{"compound": "β-Si3N4", "system": "B_Si-Si_N associate, N site in a shell of 3 Si, mean radius 1.73 Å, charge states +1 and 0 with net moments of 1 μB and 0 μB respectively", "method": "r2SCAN + one-dimensional multiphonon theory with HSE06 coupling", "remark": "the same atoms are lower as another defect; such values missed their lab check badly, and real capture can be far faster", "direct non-radiative multiphonon capture cross-section for holes at 300 K, defect initially in charge state 0 [cm²]": 1.2e-16}
{"compound": "gas-phase dissociative electron attachment e⁻ + MnCp(CO)(PH3) → Mn(CO)(PH3) + Cp⁻", "method": "PBE0-D3(BJ)//ωB97X-D3(BJ)", "remark": "not checked against measurements; a ground state's spin is unsure", "thermochemical onset at 0 K [eV]": 1.77}
{"compound": "the aqueous conversion of [Ca(C3H2O4)(OH)(H2O)5]⁻ (capped octahedral, singlet, ligand bound by 1 carboxyl O) to [Ca(C3H2O4)(OH)(H2O)4]⁻ (octahedral, singlet, ligand bound by 1 carboxyl O)", "system": "balanced by liquid water; ligand, in any protonation state: malonate", "method": "ωB97M-V/SMD//B3LYP-D4 with 12 explicit outer waters and a learned potential's vibrations", "remark": "not checked against measurements; unsure by about 10 kJ/mol", "standard Gibbs energy difference (products − reactants) at 25 °C [kJ/mol]": 2.0}
{"compound": "O interstitial close to the Ge(001)/HfO2 interface", "system": "1.1 Å into the Ge from interface 1, the upper (001) face of Ge against HfO2, bonded to 2 Ge at charge +2, bonded to 1 Ge + 1 Hf at charge -2", "method": "HISS", "remark": "one site in one model; one charge is only metastable; includes a wider rearrangement of the stack; its rebonding leaves an atom further out short of a bond; not converged with the cell's size; its depth differs with its charge; the same calculation in HSE06 missed its lab check", "Fermi energy relative to the Ge VBM at which charge states 0 and -1 are equally stable [eV]": 2.05, "Fermi energy relative to the Ge VBM at which charge states 0 and -2 are equally stable [eV]": 1.36}
{"compound": "freestanding 1T-SnS2 monolayer with one Si adatom", "method": "rev-vdW-DF2", "remark": "depends on the cell's size; at one charge the adatom has sunk in, nearly as a split interstitial; the same atoms are lower as another defect; such values missed their lab check", "acceptor level (0/-) above E_v [eV]": 2.19, "acceptor level (0/-) below E_c [eV]": -0.71, "(0/-1) charge transition level relative to the vacuum level [eV]": -4.75}
{"compound": "α-quartz SiO2(10-10) surface with 7.6 vicinal Si-OH groups per nm²", "system": "etch step (*O)3Si(OH) + HF(g) + H2O(g) → (*O)2SiF(OH) + *OH + H2O(g) (HF breaking the Si-O back bond, with H2O as the proton's relay), computational cell spanning 1.31 nm² in the surface plane", "method": "HSE06-D3(BJ)//r2SCAN+rVV10", "remark": "not checked against measurements", "co-adsorption energy of the two reactant molecules (negative if bound) [eV]": -1.35, "reaction energy ΔE_r (free reactants → free products) [eV]": 0.35, "ΔE_r for the most favorable site identified (isolated reactants → isolated products) [eV]": -0.31, "E(adsorbed products) − E(separated reactants) [eV]": -0.09}
{"compound": "C", "space_group": "No. 227", "system": "Rh_C, total magnetization (μB): 0 for q = +1, 1 for q = 0", "method": "DD-r2SCAN", "remark": "such values missed their lab check", "spectral width of the emission at T = 0 K (e⁻ capture, initial q = +1) [eV]": 0.24, "emission bandwidth at 0 K for hole capture by a center of charge 0 [eV]": 0.26}
{"compound": "amorphous In-Zn oxide (In:Zn = 5:1)", "system": "O atom (bonded to 2 In and 2 Zn at 1.97 to 2.34 Å), defect-free, quenched sample 4", "method": "r²SCAN", "remark": "such values missed their lab check; a learned potential made the glass", "¹⁷O QCC (C_Q) [MHz]": 2.34, "asymmetry parameter η of the electric field gradient tensor": 0.77}
{"compound": "gaseous SO3", "system": "name: sulfur trioxide", "method": "B2GP-PLYP-D3(BJ)//ωB97X-D3(BJ)", "remark": "this method's vertical and adiabatic electronic energies are in an impossible order, so at least one is poor", "ionisation energy (vertical) [eV]": 12.80}
{"compound": "amorphous Ta2O5 with 4.7 OH groups/nm²", "system": "O atom (in C8H20N2OTa; bonded to H and Ta) of the adsorbed product of the step O-Ta(NtBu)(NEt2)2* + H2O → O-Ta(NtBu)(NEt2)(OH)* + HNEt2 (earlier: Ta(NtBu)(NEt2)3 binds at O-H and loses NEt2 as HNEt2), adsorbed at a surface density of 0.79 × 10¹⁴ per cm²", "method": "r2SCAN ΔSCF on r2SCAN+rVV10 geometries", "remark": "its lab check passed, but had no case like this; one small patch, and a learned potential made the glass; the surface is metastable, as it has a lower form; the product may have lower forms", "O 1s core-level binding energy (CLBE, from the surface's pre-adsorption vacuum level, aligned to one measured peak) [eV]": 536.95, "oxygen 1s core-electron binding energy shift (ΔCEBE) from the same level in the substrate [eV]": 1.72, "initial-state term of ΔE_B(O 1s) relative to the substrate line [eV]": 0.28, "core-hole screening contribution to the O 1s BE shift relative to the substrate signal [eV]": 1.44}
{"compound": "amorphous oxide of In and Ga in the atomic ratio 1:5", "system": "In atom (with a share of the trapped electrons; neighbours O at 2.24, 2.25, 2.27 and 2.28 Å; nearest metal In at 2.95 Å; 5.06 Å from the defect) at interstitial H (charge -1; as a hydroxyl; nearest metals Ga at 2.4 Å, Ga at 2.7 Å, In at 2.7 Å, Ga at 2.8 Å and In at 3.2 Å)", "method": "HSE06 ΔSCF on r2SCAN geometries", "remark": "not checked against measurements; a learned potential made the glass; it may ionize in a larger cell; metals trap two of the electrons, and in HSE06 such forms are almost never as stable as charge +1; without the cell's charged background, about 0.2 eV higher per unit of positive charge", "In 3d core-level binding energy shift relative to the In average in the defect-free film [eV]": -0.99}
{"compound": "Si(111), with one H on each top Si atom, after 5.2 exchanges per nm² of H for Cl", "system": "one impact of a neutral 25 eV Ar atom, incident along the normal, aimed at a point 0.1 Å from the highest Si atom, on a line that passes 0.10 Å from H 1.5 Å above the top and 0.10 Å from Si at the top, slab at 0 K", "method": "r2SCAN molecular dynamics", "remark": "not checked against measurements; one trajectory, not a mean", "number of original slab bonds still broken between the remaining atoms after relaxation": 3, "post-relaxation number of new bonds between the remaining slab atoms": 7}
{"compound": "a-InGaZnO (In:Ga:Zn = 4:1:1)", "system": "O atom (bonded to 4 In; 2.55 Å from the defect) at interstitial H (charge -1; as a hydroxyl; nearest metals In at 2.4 Å, Ga at 2.5 Å, In at 2.5 Å, In at 2.6 Å and Zn at 2.7 Å)", "method": "LAK on r2SCAN geometries", "remark": "such values missed their lab check; a learned potential made the glass; it may ionize in a larger cell; metals trap two of the electrons, and in HSE06 such forms are almost never as stable as charge +1; includes a lasting rearrangement of the glass", "¹⁷O QCC (C_Q) [MHz]": 2.71}
{"compound": "amorphous In-Ga-Zn oxide (In:Ga:Zn = 1:2:1)", "system": "O atom (bonded to 1 In, 1 Ga and 1 Zn; 3.40 Å from the defect) at interstitial H (charge +1; as a hydroxyl; nearest metals Zn at 2.4 Å, Ga at 2.4 Å, In at 2.6 Å, In at 2.6 Å and In at 2.7 Å)", "method": "LAK on r2SCAN geometries", "remark": "such values missed their lab check; a learned potential made the glass", "¹⁷O QCC (C_Q) [MHz]": 2.72}
{"compound": "clean Ru(0001)", "system": "C atom (bonded to H and 2 C, and to Ru of the surface) of intact adsorbed 2,2,6,6-tetramethyl-3,5-heptanedione (enol), adsorbed at a surface density of 0.63 × 10¹⁴ per cm²", "method": "r2SCAN ΔSCF on r2SCAN+rVV10 geometries", "remark": "its lab check passed, but had no case like this", "C 1s binding energy (referenced to the Fermi level, calibrated to one measured line) [eV]": 284.19}
{"compound": "gaseous NiF(iPr-amd)", "system": "name: (N,N'-diisopropylacetamidinato)fluoronickel", "method": "G0W0@ωB97X-D3(BJ)//ωB97X-D3(BJ)", "remark": "not checked against measurements", "IE of occupied level 13, numbered from the top with degenerate levels merged [eV]": 12.2, "IE of occupied level 14, numbered from the top with degenerate levels merged [eV]": 12.3, "IE of occupied level 15, numbered from the top with degenerate levels merged [eV]": 12.3, "IE of occupied level 16, numbered from the top with degenerate levels merged [eV]": 12.6, "IE of occupied level 17, numbered from the top with degenerate levels merged [eV]": 12.7, "IE of occupied level 18, numbered from the top with degenerate levels merged [eV]": 12.7}
{"compound": "reaction of MoO2Cl2 with CH3CH2OH to form MoO2(CH3CH2O)Cl and HCl in the gas phase", "method": "PW6B95-D3(BJ)//ωB97X-D3(BJ)", "remark": "the same calculation in ωB97M-V missed its lab check on activation energies", "activation enthalpy ΔH‡ at 298 K for the singlet pathway from isolated reactants [kJ/mol]": 25.7}
{"compound": "IrCl3(ads) → IrCl2(ads) + Cl(ads) on Si-terminated IrSi(011), axes b < a < c, at an H precoverage of 12.7 nm⁻²", "system": "1.57 nm² of surface per periodic cell", "method": "harmonic transition-state theory on r2SCAN+rVV10//rev-vdW-DF2", "remark": "the same calculation in rev-vdW-DF2 missed its lab check on clean surfaces' barriers; it may split as it lands; the barrier may be too high, as the path starts above the reactants' lowest state; no saddle, and the path may rise further; may be too fast, as any rise to the separated fragments isn't counted", "log10(k_f/s⁻¹) at 200 °C": 2.8, "log10(k_f/s⁻¹) at 300 °C": 4.6, "log10(k_f/s⁻¹) at 400 °C": 5.9}
{"compound": "a-InGaZnO (In:Ga:Zn = 3:1:1)", "system": "In atom (bonded to 6 O at 2.12 to 2.29 Å), melt-quench model no. 5, without defects", "method": "r²SCAN", "remark": "such values missed their lab check, which had only other elements; a learned potential made the glass", "indium-115 quadrupolar coupling C_Q [MHz]": -133, "asymmetry parameter η of the electric field gradient tensor": 0.32}
{"compound": "sulfur-doped SiGe (F-43m) with a dopant concentration of 7.3×10²⁰ atoms/cm³ (3.12% of the germanium replaced)", "system": "long-range-ordered alloy, periodic impurities in the neutral charge state, lattice vectors from r2SCAN before doping, defect point group -43m, SOC off", "method": "r²SCAN", "remark": "not checked against measurements; another form is close in energy, and other methods may prefer it; its carriers are neither clearly free nor bound; the conduction band edge is ill-defined", "shift of the lowest split CBM level upon doping [eV]": -0.251, "spectral weight carried by the lowest level arising from the conduction-band-edge splitting [%]": 51, "doping-induced energy shift of the second level from the bottom of the split CB edge manifold [eV]": 0.013, "spectral weight of the second-lowest sublevel of the split CBM [%]": 15, "shift ΔE of the third-lowest CBM-derived level upon doping [eV]": 0.231, "spectral weight of the third-lowest level into which the conduction band edge splits [%]": 32}
{"compound": "amorphous oxide of In and Zn in the atomic ratio 1:2", "system": "O atom (bonded to 4 In; 2.77 Å from the defect) at interstitial H (charge -1; as H on metal; nearest metals Zn at 1.6 Å, In at 2.2 Å, Zn at 2.4 Å, In at 3.1 Å and Zn at 3.1 Å)", "method": "r²SCAN", "remark": "not checked against measurements; a learned potential made the glass; usually not the lowest form at this charge; without the cell's charged background, about 0.2 eV higher per unit of positive charge; with the core hole its sign may differ", "initial-state O 1s core-level shift (CLS) from the mean O binding energy in the defect-free film [eV]": 0.24, "defect-induced initial-state shift in the O 1s binding energy of the same atom [eV]": 0.02}
{"compound": "reactant complex of the gas-phase protolysis WH2Cp2 + HBr → WH2CpBr + CpH", "system": "2S+1 = 1", "method": "ωB97X-D3(BJ)", "S − S(separated reactants) at 298 K and 1 bar [J/(mol K)]": -130.7, "total Hirshfeld charge of the reactant 1 fragment [e]": 0.11}
{"compound": "amorphous In-Ga oxide (In:Ga = 2:1)", "system": "O atom (bonded to 3 In at 1.99 to 2.16 Å), defect-free, quenched sample 5", "method": "r²SCAN", "remark": "such values missed their lab check; a learned potential made the glass", "¹⁷O QCC (C_Q) [MHz]": 4.57, "asymmetry parameter η of the electric field gradient tensor": 0.47}
{"compound": "single O atom inserted into amorphous Ru50Ti50", "system": "in one cell, at the highest saddle of the easiest endless path, with nearby atoms Ti 2.01, Ti 2.05, Ru 2.08, Ti 2.13, Ru 2.31 Å away", "method": "r²SCAN", "remark": "a learned potential made the glass; no mode is imaginary here, as the unstable one also moves the host", "lowest of the three O vibrational frequencies with host atoms fixed [1/cm]": 60, "ν_2 of O (fixed host, ν_1 ≤ ν_2 ≤ ν_3) [1/cm]": 394, "vibrational frequency ν_max of O (highest of 3 modes, fixed host) [1/cm]": 434}